transition-state theory on r2SCAN+rVV10 predicts that an adsorbed Ir monomer at a type-B step (triangular microfacet) on Au(111) (remark: this method missed its lab check on barriers; the adatom is metastable, as it's lower once it enters or rearranges the surface; functionals disagree on its spin; the prefactor is assumed, and may be tenfold off; only a scale, as the barrier is under 3 kT) has a single-path rate of adatom descent at the step via atomic exchange at 25 °C of 5.8e+11 s⁻¹, a single-path rate of adatom descent at the step via atomic exchange at 100 °C of 7.5e+11 s⁻¹, a single-path rate of adatom descent at the step via atomic exchange at 250 °C of 1e+12 s⁻¹ and a single-path rate of adatom descent at the step via atomic exchange at 400 °C of 1.2e+12 s⁻¹.
transition-state theory on PBEsol predicts that a single Pt adatom at a B step (with a triangular microfacet) of Rh(111) (remark: the same calculation in r2SCAN+rVV10 missed its lab check on barriers; the prefactor is assumed, and may be tenfold off) has a single-path rate of adatom descent at the step via atomic exchange at 25 °C of 30000 s⁻¹, a single-path rate of adatom descent at the step via atomic exchange at 100 °C of 1.1e+06 s⁻¹, a single-path rate of adatom descent at the step via atomic exchange at 250 °C of 6.2e+07 s⁻¹ and a single-path rate of adatom descent at the step via atomic exchange at 400 °C of 5.9e+08 s⁻¹.
transition-state theory on PBEsol with r2SCAN+rVV10's prefactor gives an adsorbed Bi monomer at a type-B step (triangular microfacet) on Ag(111) (remark: the same calculation in r2SCAN+rVV10 missed its lab check on barriers; the prefactor is assumed, and may be tenfold off; only a scale, as the barrier is under 3 kT) a single-path rate of adatom descent at the step via atomic exchange at 25 °C of 5.3e+11 s⁻¹, a single-path rate of adatom descent at the step via atomic exchange at 100 °C of 6.3e+11 s⁻¹, a single-path rate of adatom descent at the step via atomic exchange at 250 °C of 7.6e+11 s⁻¹ and a single-path rate of adatom descent at the step via atomic exchange at 400 °C of 8.4e+11 s⁻¹.